{"compound": "magnesium oxide (MgO)", "space_group": "Fm-3m", "system": "complex formed by scandium substituting for magnesium and an oxygen vacancy (Sc_Mg–V_O), charge 0, spin 1/2, about C2v symmetry, nucleus: Sc with 5 O at 2.13 to 2.25 Å, part of the defect and with the most spin", "method": "HSE06 hybrid DFT", "remark": "not checked against measurements", "nuclear quadrupole coupling constant of ⁴⁵Sc [MHz]": 6.38, "η_Q": 0.32}
{"compound": "wurtzite GaN", "system": "complex formed by manganese substituting for gallium and scandium substituting for gallium (Mn_Ga–Sc_Ga), charge +1, spin 3/2, about Cs symmetry, nucleus: Sc with 4 N at 2.04 to 2.12 Å, part of the defect, 3.16 Å from the atom with the most spin", "method": "HSE06 hybrid DFT", "remark": "not checked against measurements; the sign means little, as η is near 1", "nuclear quadrupole coupling constant of ⁴⁵Sc [MHz]": 6.02, "η_Q": 0.92}